C on N's site with added H near the interface of Si3N4 on the polar faces of GaN, 3.9 Å into the GaN from interface 1, the Ga face, (0001), of GaN against Si3N4 | HISS (remark: one site in one model; shallow levels aren't counted) | stable charge state for EF from EV to EC in GaN: 0.00 e
O vacancy plus F close to the interface between HfO2 and the (0001) face of GaN, interface 1 between GaN (Ga face, (0001)) and amorphous HfO2, 0.8 Å into the HfO2 | HISS (remark: one site in one model; shallow levels aren't counted; includes a wider rearrangement of the stack) | stable charge state for EF from EV to EC in GaN: 1 e